* InGaAs2 in P3m1, no. 156: DFT (PBEsol) (remark: without LO-TO splitting) maximum zone-center phonon frequency (no LO-TO splitting) 248 1/cm